{"formula": "trigonal Rh₂In₂Sn", "sg": "P3̄m1, trigonal", "xc": "DFT-HSE06", "calculated band gap [eV]": 0.00}
{"formula": "tetragonal Rh₂NiSb", "sg": "I4/mmm, tetragonal", "xc": "DFT-r2SCAN", "principal component of the electric field gradient at the antimony site [×10²¹ V/m²]": -5.86, "asymmetry parameter η of the Sb EFG tensor": 0.38, "magnitude of the Sb quadrupole coupling constant [MHz]": 77.0, "max. NQR freq. (Sb) [MHz]": 22.5}